Computed values

According to r²SCAN, NbRh in Pmma has a resistivity × MFP, worst axis of 12.4 ×10⁻¹⁶ Ω m².

At the r²SCAN level, MgCuZn in P-4m2 shows a resistivity × MFP, worst axis of 15.1 ×10⁻¹⁶ Ω m².

At the r²SCAN level, VCo₂Ni₈ in C2/m shows a resistivity × MFP, worst axis of 18.5 ×10⁻¹⁶ Ω m² and a degree of transport spin polarisation of 18 %.

According to r2SCAN+rVV10, TlBi₂ in P6/mmm has a resistivity × MFP, worst axis of 11.9 ×10⁻¹⁶ Ω m².